Calculated properties

compound; symmetry; case; functional; remark; result
ordered Mg0.75Zn0.25Se; P-43m; Te on the Se site, 1 out of 16; SCAN0; -; "calculated width of the largest electronic gap close to E_F 3.986 eV; calculated energy gap between occupied and unoccupied states 3.986 eV"
InAl5As6; C2; Ga on the In site, 1 out of 4; HISS; -; "calculated width of the largest electronic gap close to E_F 2.346 eV; calculated energy gap between occupied and unoccupied states 2.346 eV"
Ga6P4SbAs; C222; -; GW (G0W0 from r²SCAN); -; "calculated width of the largest electronic gap close to E_F 1.460 eV; calculated energy gap between occupied and unoccupied states 1.460 eV"
Sr2CaSnTe4; P2/m; -; HSE06; -; "calculated width of the largest electronic gap close to E_F 2.308 eV; calculated energy gap between occupied and unoccupied states 2.308 eV"
Mg2BiAsO6; Cmcm; Cl on the O site (4-fold site), 1 out of 24; HSE06; -; "calculated width of the largest electronic gap close to E_F 4.098 eV; calculated energy gap between occupied and unoccupied states 0.000 eV"
Sn2F3Cl; P213; neutral Sn vacancy (site 1 of 2), 24-atom cell; HSE06; -; "calculated width of the largest electronic gap close to E_F 4.006 eV; calculated energy gap between occupied and unoccupied states 4.006 eV"
In4Al3Sb7; Cm; Sn on the Sb site (site 5 of 7), 1 out of 21; HSE06; doubtful: the k-mesh, or the interpolation on it, may be too coarse; calculated width of the largest electronic gap close to E_F 0.865 eV
Nb3Te5; P1; neutral vacant Te site (site 8 of 10), cell size N_atoms = 32; HISS; doubtful; "calculated width of the largest electronic gap close to E_F 0.284 eV; calculated energy gap between occupied and unoccupied states 0.284 eV"
PbTiO3; P21/m; -; HSE06; -; "calculated width of the largest electronic gap close to E_F 4.188 eV; calculated energy gap between occupied and unoccupied states 4.188 eV"
KLaSiSe4; P21; neutral Se vacancy (site 1 of 4), 28-atom cell; HSE06; -; "calculated width of the largest electronic gap close to E_F 2.603 eV; calculated energy gap between occupied and unoccupied states 2.603 eV"
tavorite-type LiCoSO4F; -; -; HSE12; -; "calculated width of the largest electronic gap close to E_F 5.997 eV; calculated energy gap between occupied and unoccupied states 5.997 eV; largest single-site spin moment (m_max) 2.738 Bohr magnetons"
KH3Cu2P2O8F2; C2/m; neutral O vacancy (site 3 of 3), 36-atom cell; r2SCAN; -; "calculated width of the largest electronic gap close to E_F 2.485 eV; calculated energy gap between occupied and unoccupied states 0.726 eV"